- CoFe3Mn2O8 (space group R-3m): r²SCAN cell volume per atom 10.5 Å3/atom